First-principles data

[DFT-r2SCAN] Ga2Cu7Ca3 (#166): ⟨V_Bader⟩(Ca) = 13.6 Å^3, ⟨V_Bader⟩(Cu) = 17.6 Å^3, ⟨V_Bader⟩(Ga) = 16.7 Å^3
[r²SCAN+rVV10] MgGe2Br6 (C2/m): ⟨V_Bader⟩(Mg) = 6.0 Å^3, ⟨V_Bader⟩(Ge) = 17.5 Å^3, ⟨V_Bader⟩(Br) = 35.7 Å^3
[r²SCAN+rVV10] MnTeSe4 (#12): ⟨V_Bader⟩(Mn) = 10.7 Å^3, ⟨V_Bader⟩(Te) = 21.5 Å^3, ⟨V_Bader⟩(Se) = 28.6 Å^3
[DFT-r2SCAN] GaSr2O3Cl (#129): ⟨V_Bader⟩(Sr) = 16.3 Å^3, ⟨V_Bader⟩(Ga) = 7.7 Å^3, ⟨V_Bader⟩(O) = 13.9 Å^3, ⟨V_Bader⟩(Cl) = 27.7 Å^3
[r²SCAN+U] V4O9 (Pnma): ⟨V_Bader⟩(V) = 7.0 Å^3, ⟨V_Bader⟩(O) = 13.7 Å^3
[DFT-r2SCAN] Al2IrNiCo2Mn2 (#115): ⟨V_Bader⟩(Mn) = 10.3 Å^3, ⟨V_Bader⟩(Co) = 14.0 Å^3, ⟨V_Bader⟩(Ni) = 15.7 Å^3, ⟨V_Bader⟩(Ir) = 23.0 Å^3, ⟨V_Bader⟩(Al) = 5.4 Å^3
[DFT-r2SCAN] Al3Cu2Ti (#65): ⟨V_Bader⟩(Ti) = 11.7 Å^3, ⟨V_Bader⟩(Cu) = 16.6 Å^3, ⟨V_Bader⟩(Al) = 13.2 Å^3
[r²SCAN+rVV10] C4H5NO3 (#19): ⟨V_Bader⟩(C) = 7.0 Å^3, ⟨V_Bader⟩(H) = 5.0 Å^3, ⟨V_Bader⟩(O) = 17.2 Å^3, ⟨V_Bader⟩(N) = 10.1 Å^3